compound, case, method, remark, result
amorphous In-Ga-Zn-O (In:Ga:Zn = 1:3:2), "Ga atom (bonded to 5 O; 3.92 Å from the defect) at an O vacancy holding two H (charge 0; as two H on metals; the missing O was bonded to 2 Ga and 1 Zn; nearest metals Ga at 1.9 Å, Ga at 2.0 Å, Zn at 2.2 Å, Ga at 3.1 Å and Ga at 3.2 Å)", HSE06 on r2SCAN geometries, such values missed their lab check; a learned potential made the glass, ⁷¹Ga quadrupolar coupling constant C_Q 11.8 MHz
low-density amorphous InGaZnO4 (5.24 g/cm³), "Ga atom (bonded to 4 O; 3.09 Å from the defect) at an O vacancy holding two H (charge 0; as two H on metals; the missing O was bonded to 2 In and 2 Zn; nearest metals Zn at 2.1 Å, In at 2.2 Å, Zn at 2.6 Å, In at 3.2 Å and Ga at 3.4 Å)", LAK on r2SCAN geometries, such values missed their lab check; a learned potential made the glass; includes a lasting rearrangement of the glass, ⁷¹Ga quadrupolar coupling constant C_Q 14.9 MHz
amorphous-phase Ga2O3, "Ga atom (bonded to 5 O; 2.31 Å from the defect) at interstitial H (charge +1; as a hydroxyl; nearest metals Ga at 2.3 Å, Ga at 2.4 Å, Ga at 2.4 Å, Ga at 2.8 Å and Ga at 3.0 Å)", r²SCAN, such values missed their lab check; a learned potential made the glass, ⁷¹Ga quadrupolar coupling constant C_Q 15.5 MHz; EFG tensor asymmetry 0.71
amorphous indium gallium oxide with an atomic In:Ga ratio of 2:1, "Ga atom (bonded to 4 O at 1.82 to 1.95 Å), defect-free, quenched sample 2", LAK on r2SCAN geometries, such values missed their lab check; a learned potential made the glass, ⁷¹Ga quadrupolar coupling constant C_Q 25.6 MHz